Calculated properties

Calculations on a C vacancy near the interface of SiO2 on 4H-SiC(11-20) (3.8 Å past interface 2 into 4H-SiC, position bonded to 4 silicon atoms) with r²SCAN (remark: one site in one model; includes a wider rearrangement of the stack; the same calculation in HSE06 missed its lab check) yield a thermodynamic charge-state transition energy (+2/0) measured from the valence band top of 4H-SiC of 0.87 eV.